First-principles data

Si on Hf's site in a stack of monoclinic HfO2(010) between Mo(110) electrodes with 5.6 more O per nm², 10.6 Å from the electrode's outer plane at interface 2, in the monoclinic HfO2, at a site bonded to 7 O, 9.4×10¹³ per cm²; HSE (remark: one site in one model); defect charge state q at the Fermi level of the electrode: 0.00 e; defect-induced gain in Bader electrons of the electrode: 0.01; distance from the Si atom to its nearest bonded neighbour, O: 1.640 angstrom; net atomic charge of Si from Bader analysis: 3.27 e
Hf site occupied by La in a stack of amorphous HfO₂ between two TiN(001) contacts, interface 1, a-HfO₂ side, 5.4 Å from the electrode's surface plane, site bonded to 6 O, 8.6×10¹³ /cm²; HSE (remark: one site in one model); defect charge state q at the Fermi level of the electrode: -1 e; defect-induced gain in Bader electrons of the electrode: -0.43; distance from the La atom to its nearest bonded neighbour, O: 2.300 angstrom; net atomic charge of La from Bader analysis: 2.19 e
Ru on Hf's site in a stack of amorphous HfO2 between Ru(0001) electrodes, interface 1, a-HfO₂ side, 8.5 Å from the electrode's surface plane, site bonded to 7 O, 10.5×10¹³ /cm²; HSE (remark: one site in one model; includes a false magnetism of the electrode); defect charge state q at the Fermi level of the electrode: -1 e; defect-induced gain in Bader electrons of the electrode: -0.39; distance from the Ru atom to its nearest bonded neighbour, O: 1.990 angstrom; net atomic charge of Ru from Bader analysis: 1.55 e